First-principles data

## Sb4SeTe5, sheet
HSE06@PBE results
calculated widest gap in the density of states around E_F: 0.928 eV
calculated energy of the lowest unoccupied state relative to the highest occupied state: 0.928 eV